First-principles data

compound & symmetry & case & method & remark & specific surface energy [J m⁻²] \\
\hline
Sc3Ga4Ge2 & P-62m & (10-10) surface, 17.8 Å film & N12 & doubtful: it includes the strain energy of another functional's geometry & 1.20 \\
Al2SbBi & I-42d, tetragonal & (110)-oriented surface, 4.4 Å film & SevenNet-l3i5 (machine-learned potential) & - & 0.36 \\
Ta5WRu4 & P4/mmm, tetragonal & (101)-oriented surface, 9.4 Å film & DFT (r2SCAN) & - & 2.99 \\
VMo2 & C2/m, monoclinic & (001)-oriented surface, 8.7 Å film & DFT (PBEsol) & - & 3.06 \\
Hf2TaC2N & P3m1 & (11-20) surface, 9.6 Å film & r2SCAN+SOC & doubtful: it includes the strain energy of another functional's geometry & 3.31 \\
K4InBr5 & I4/m, tetragonal & (001)-oriented surface, 9.8 Å film & MACE-MPA-0 (machine-learned potential) & - & 0.09 \\
UIr3 & Pm-3m & (111) surface, 11.6 Å film & r2SCAN+SOC & doubtful: it includes the strain energy of another functional's geometry & 2.22 \\
MgInSnBi & P4mm, tetragonal & (110)-oriented surface, 12.2 Å film & DFT (r2SCAN) & doubtful: the cells may differ in a second way, such as a distortion that only some of them made, so their differences needn't come from the stated change & 0.36 \\
V3W3Mo & P-1, triclinic & (100)-oriented surface, 9.2 Å film & DFT (r2SCAN) & - & 3.58 \\
Mg3ZnAl & C2/m & (110) surface, 4.2 Å film & hybrid DFT (HSE06) & doubtful: it includes the strain energy of another functional's geometry & 0.71 \\
Hf2ZrNbN4 & R-3m, rhombohedral & (11-20)-oriented surface, 7.9 Å film & hybrid DFT (HSE06) & doubtful: it includes the strain energy of another functional's geometry & 2.79 \\
Ca6S5 & C2/m, monoclinic & (010)-oriented surface, 11.9 Å film & WC & doubtful: it includes the strain energy of another functional's geometry & 0.94 \\
V5Mo4 & I4/mmm, tetragonal & (110)-oriented surface, 6.4 Å film & MACE-MPA-0 (machine-learned potential) & - & 2.77 \\
Ti3VO8 & Immm & (010) surface, 9.7 Å film & DFT (r2SCAN) & - & 0.89 \\
PtAu2 & P-3m1, trigonal & (10-10)-oriented surface, 12.2 Å film & DFT (r2SCAN) & - & 1.22 \\
TiTaAlN & P-6m2, hexagonal & (11-20)-oriented surface, 4.5 Å film & hybrid DFT (HSE06) & doubtful: it includes the strain energy of another functional's geometry & 2.32 \\
V3SiC & Pnma, orthorhombic & (001)-oriented surface, 22.2 Å film & vdW-DF3-opt2 & doubtful: it includes the strain energy of another functional's geometry & 3.01 \\
Ni8InSn2 & Immm, orthorhombic & (001)-oriented surface, 5.5 Å film & hybrid DFT (HSE06) & doubtful: it includes the strain energy of another functional's geometry & 1.81 \\
In2Al3P3As2 & Imm2, orthorhombic & (010)-oriented surface, 8.1 Å film & MACE-MPA-0 (machine-learned potential) & - & 0.61 \\
SrBiO2Br & P2_1/m, monoclinic & (010)-oriented surface, 6.4 Å film & DFT (LDA) & doubtful: it includes the strain energy of another functional's geometry & 0.62 \\
Sc4GaGeC2 & P-6m2, hexagonal & (11-20)-oriented surface, 4.9 Å film & DFT (r2SCAN) & - & 1.53 \\
Y8Ti & I4/mmm, tetragonal & (101)-oriented surface, 8.8 Å film & PET-MAD-S 1.6 (machine-learned potential) & - & 1.05 \\
Ti3Mo2 & R-3m, rhombohedral & (0001)-oriented surface, 9.1 Å film & HSE12s & doubtful: it includes the strain energy of another functional's geometry & 2.65 \\
PtPd6Au2 & C2/m & (100) surface, 16.7 Å film & r2SCAN+SOC & doubtful: it includes the strain energy of another functional's geometry & 1.65 \\